First-principles data

Within MACE-MPA-0 (machine-learned potential), yttrium scandium nitride (YSc4N5) (C2/m) is found to have a compression modulus of 179 GPa.

thallium bismuth oxide (TlBiO3) (Pm-3m) was studied in PET-OMat-S (machine-learned potential), where its compression modulus equals 96 GPa.

Within MACE-MPA-0 (machine-learned potential), the Co-In-Ni compound CoInNi (P3m1) is found to have a compression modulus of 112 GPa.

Within EAM (force field), PtNiCu2 (R-3m) is found to have a compression modulus of 153 GPa.